r2SCAN meta-GGA gives Nb<sub>3</sub>VO<sub>10</sub> (space group Imm2) a calculated electronic band gap of 2.15 eV.